HSEsol gives monoclinic Ir2Si3Te in P21, monoclinic a V/N of 16.6 A^3/atom.
phonons alone in r²SCAN, at 300 K gives tetragonal ScZrN2 in P4/mmm, tetragonal an electronic mean free path ℓ at T = 300 K calculated with r²SCAN of 10.7 nm.